Computed values

formula, symmetry, case, method, result
Cd2ZnSeTe2, I-4m2, on the lattice of Hg2ZnSeTe2, HSE06, theoretical Eg^dir 1.468 eV
Ga₅Al₃P₈, No. 156, -, DSH, theoretical bandgap energy 2.46 eV
ScRhH₆, No. 166, -, r2SCAN, formation energy per atom -0.29 eV per atom
GaSb, Fm-3m, -, r2SCAN, V/N 23.7 Å³/atom